r2SCAN predicts that LuMoO4Cl (space group P-1) (at 300 K) has a lattice thermal conductivity κL of an individual 100 nm crystallite along the a axis of 2.0 W m⁻¹ K⁻¹, an intragranular κ_lat along the b axis (grain size 100 nm) of 2.2 W m⁻¹ K⁻¹ and a lattice thermal conductivity κL of an individual 100 nm crystallite along the c axis of 2.0 W m⁻¹ K⁻¹.

r2SCAN gives orthorhombic Sr2ZnZrS5 (space group Cmc2_1, No. 36) a static relative permittivity of 25.2.